Calculated properties

| Formula | Case | Theory | Remark | Result |
|---|---|---|---|---|
| gaseous WOI2⁻ | doublet, anion of: diiodooxotungsten | ωB97X-D3(BJ) | - | zero-point energy 0.111 eV |
| gaseous CH4 | name: methane | ωB97X-D3(BJ) | - | zero-point energy 1.223 eV; lowest harmonic wavenumber 1344 cm-1; highest harmonic wavenumber 3171 cm-1 |
| gaseous LaCl3(PH3)⁻ | doublet, anion of: trichloro(phosphine)lanthanum | ωB97X-D3(BJ) | - | zero-point energy 0.787 eV; lowest harmonic wavenumber 21 cm-1; highest harmonic wavenumber 2485 cm-1 |
| gaseous Co(allyl)(CO)2⁺ | doublet, cation of: (allyl)dicarbonylcobalt | ωB97X-D3(BJ) | - | zero-point energy 2.406 eV |
| gaseous WHF5⁻ | doublet, anion of: pentafluorohydridotungsten | ωB97X-D3(BJ) | - | zero-point energy 0.465 eV; lowest harmonic wavenumber 16 cm-1; highest harmonic wavenumber 1893 cm-1 |
| gaseous SiH3Br⁻ | doublet, anion of: bromosilane | ωB97X-D3(BJ) | the ion is at best metastable | zero-point energy 0.609 eV; lowest harmonic wavenumber 148 cm-1; highest harmonic wavenumber 2146 cm-1 |
| gaseous ScCp | name: (cyclopentadienyl)scandium | ωB97X-D3(BJ) | - | zero-point energy 2.271 eV |
| gaseous TaF4(NHMe) | name: tetrafluoro(methylamido)tantalum | ωB97X-D3(BJ) | - | zero-point energy 1.734 eV |
| gaseous Pt(PF3)4⁺ | doublet, cation of: tetrakis(trifluorophosphine)platinum | ωB97X-D3(BJ) | - | zero-point energy 1.196 eV |
| gaseous ZnH(SH)⁺ | doublet, cation of: hydrido(sulfanyl)zinc | ωB97X-D3(BJ) | - | zero-point energy 0.391 eV |
| gaseous AsCl2(OEt) | name: dichloro(ethoxy)arsine | ωB97X-D3(BJ) | - | zero-point energy 2.015 eV |
| gaseous Ge(NCO)4⁻ | doublet, anion of: tetrakis(isocyanato)germane | ωB97X-D3(BJ) | - | zero-point energy 1.433 eV |
| gaseous InH2(AsH3)⁺ | singlet, cation of: (arsine)dihydridoindium | ωB97X-D3(BJ) | - | zero-point energy 1.020 eV; lowest harmonic wavenumber 29 cm-1; highest harmonic wavenumber 2384 cm-1 |
| gaseous LaH(OMe)2⁺ | doublet, rearranged, cation of: hydridodimethoxolanthanum | ωB97X-D3(BJ) | - | zero-point energy 2.586 eV |
| gaseous TiF4(NHMe2)⁺ | doublet, in loosely held pieces, cation of: (dimethylamine)tetrafluorotitanium | ωB97X-D3(BJ) | - | zero-point energy 2.753 eV |
| gaseous IrOBr4⁺ | singlet, rearranged, cation of: tetrabromooxoiridium | ωB97X-D3(BJ) | - | zero-point energy 0.186 eV; lowest harmonic wavenumber 29 cm-1; highest harmonic wavenumber 1079 cm-1 |
| gaseous GeFI⁺ | doublet, cation of: fluoroiodogermylene | ωB97X-D3(BJ) | - | zero-point energy 0.064 eV |
| gaseous SnMe3(NHMe) | name: trimethyl(methylamido)tin | ωB97X-D3(BJ) | - | zero-point energy 4.414 eV |
| gaseous SnCpMe3 | name: (cyclopentadienyl)trimethyltin | ωB97X-D3(BJ) | - | zero-point energy 5.235 eV |
| gaseous Hf(O)H⁻ | singlet, anion of: hydridooxohafnium | ωB97X-D3(BJ) | - | zero-point energy 0.174 eV |
| gaseous Co(CO) | name: carbonylcobalt | ωB97X-D3(BJ) | - | zero-point energy 0.205 eV |
| gaseous W(OH)3 | name: trihydroxotungsten | ωB97X-D3(BJ) | a ground state's spin is unsure | zero-point energy 1.087 eV; lowest harmonic wavenumber 140 cm-1; highest harmonic wavenumber 3858 cm-1 |
| gaseous InH2Me⁻ | doublet, anion of: dihydrido(methyl)indium | ωB97X-D3(BJ) | - | zero-point energy 1.220 eV; lowest harmonic wavenumber 111 cm-1; highest harmonic wavenumber 3115 cm-1 |
| gaseous HfCl(NMe2)⁻ | doublet, anion of: chloro(dimethylamido)hafnium | ωB97X-D3(BJ) | - | zero-point energy 2.211 eV |
| gaseous Cu(acac)⁻ | doublet, anion of: (acetylacetonato)copper | ωB97X-D3(BJ) | - | zero-point energy 3.029 eV |
| gaseous CuF(vtms)⁺ | doublet, rearranged, cation of: fluoro(vinyltrimethylsilane)copper | ωB97X-D3(BJ) | - | zero-point energy 4.284 eV |
| gaseous AlCl(NEtMe)⁻ | singlet, anion of: chloro(ethylmethylamido)aluminium | ωB97X-D3(BJ) | - | zero-point energy 3.028 eV |
| gaseous Zr(NH2)4⁺ | doublet, cation of: tetraamidozirconium | ωB97X-D3(BJ) | - | zero-point energy 2.669 eV |
| gaseous SiFClBrI⁺ | doublet, cation of: bromochlorofluoroiodosilane | ωB97X-D3(BJ) | - | zero-point energy 0.199 eV; lowest harmonic wavenumber 88 cm-1; highest harmonic wavenumber 1003 cm-1 |
| gaseous PS⁺ | singlet, cation of: phosphorus monosulfide | ωB97X-D3(BJ) | - | zero-point energy 0.058 eV; harmonic wavenumber 939 cm-1 |
| gaseous LuH2⁺ | singlet, cation of: lutetium dihydride | ωB97X-D3(BJ) | - | zero-point energy 0.252 eV |
| gaseous CHF=CF | name: 1,2-difluorovinyl radical | ωB97X-D3(BJ) | - | zero-point energy 0.673 eV; lowest harmonic wavenumber 218 cm-1; highest harmonic wavenumber 3271 cm-1 |